DFT results

* BaAuIn2Ge [I4mm]: PBEsol E_form -0.55 eV per atom
* trimanganese carbide (Mn3C) [Pnma]: MACE-MPA-0 (machine-learned potential) E_form -0.16 eV per atom; vs experiment: formation enthalpy -15.048 kJ/mol (298 K)
* La2Rh2Au [Cmmm]: WC (remark: doubtful: it includes the strain energy of another functional's geometry) E_form -0.68 eV per atom
* Mo2Co3NiSi6 [Pm]: SCAN+rVV10 (remark: doubtful: it includes the strain energy of another functional's geometry) E_form -0.33 eV per atom
* PtTa2Te3Se3 [Cm]: r2SCAN+rVV10 E_form -0.57 eV per atom
* CsAuSe2S [C2/c]: r²SCAN E_form -0.57 eV per atom
* ordered Mg0.25Cd0.5Zn0.25O [Cm]: MS-B86bl (remark: doubtful: it includes the strain energy of another functional's geometry) E_form -1.36 eV per atom
* Ta2RuNiSi2 [R3m]: r2SCAN+rVV10 E_form -0.50 eV per atom